Calculated properties

LAK gives HfNb2VC4 [R3m] a D(E) averaged from about 0.2 eV below to about 0.2 eV above EF of 0.385 states/eV per atom. DFT-PBEsol predicts that Ti4TaC2N3 [R3m] has a D(E) averaged from about 0.2 eV below to about 0.2 eV above EF of 0.370 states/eV per atom. DFT-PBE gives Ge5Si2C [P3m1] (uniaxially strained by -1.5% along [11-20]) (remark: doubtful) a D(E) averaged from about 0.2 eV below to about 0.2 eV above EF of 0.066 states/eV per atom. revTPSS gives SnTaTe4 [P-6m2] a D(E) averaged from about 0.2 eV below to about 0.2 eV above EF of 0.825 states/eV per atom. DFT-PBE predicts that ZrPtCo2Si4 [Pm] (P = 8 GPa) has a D(E) averaged from about 0.2 eV below to about 0.2 eV above EF of 0.419 states/eV per atom. DFT (LDA) predicts that WSiC2 [P3m1] has a D(E) averaged from about 0.2 eV below to about 0.2 eV above EF of 0.396 states/eV per atom. DFT (LDA) predicts that NbMoSe4 [P-6m2] (-1.2% (0001) biaxial strain) (remark: doubtful: the differences between the cells may be largely numerical noise or rounding) has a D(E) averaged from about 0.2 eV below to about 0.2 eV above EF of 0.482 states/eV per atom. DFT-r2SCAN predicts that PdNiSi2 [Pmn2_1] (under +3.6% shear between [001] and [100]) has a D(E) averaged from about 0.2 eV below to about 0.2 eV above EF of 0.294 states/eV per atom. DFT-PBEsol gives alpha′-Ag3In [Pm-3m] (+0.5% (110) biaxial strain) a D(E) averaged from about 0.2 eV below to about 0.2 eV above EF of 0.290 states/eV per atom, a mean carrier speed at the Fermi energy of 12.40 10⁵ m/s, an elastic strain energy of 0.469 meV atom⁻¹ and a mean in-plane stress (negative in compression) of 0.825 GPa. WC predicts that TaTiN2 [Imm2] has a D(E) averaged from about 0.2 eV below to about 0.2 eV above EF of 0.668 states/eV per atom and a mean carrier speed at the Fermi energy of 2.464 10⁵ m/s. optB88-vdW gives Co3Pd [C2/m] a D(E) averaged from about 0.2 eV below to about 0.2 eV above EF of 1.002 states/eV per atom, a spin polarization ratio near the Fermi energy of -73.53 % and a maximum local spin moment of 1.700 Bohr magnetons. DFT-PBE predicts that W3Mo [P2/m] (-2.4% equibiaxial strain in (100), other strain components zero) has a D(E) averaged from about 0.2 eV below to about 0.2 eV above EF of 0.487 states/eV per atom, a mean carrier speed at the Fermi energy of 7.567 10⁵ m/s, an elastic strain energy of 42.40 meV atom⁻¹ and a mean in-plane stress (negative in compression) of -18.48 GPa. DFT-r2SCAN gives a two-dimensional (2D) nanosheet of Zr2VWSe8 (at the lattice parameters of Zr2VWS8) a D(E) averaged from about 0.2 eV below to about 0.2 eV above EF of 0.435 states/eV per atom and a spin polarization ratio near the Fermi energy of 38.93 %. DFT-r2SCAN predicts that Sr2HfNbO6 [P4/mmm] has a D(E) averaged from about 0.2 eV below to about 0.2 eV above EF of 0.283 states/eV per atom. DFT-PBE predicts that hcp Rh has a D(E) averaged from about 0.2 eV below to about 0.2 eV above EF of 1.713 states/eV per atom and a mean carrier speed at the Fermi energy of 3.918 10⁵ m/s. revTPSS gives NbV2In [Ama2] a D(E) averaged from about 0.2 eV below to about 0.2 eV above EF of 1.255 states/eV per atom.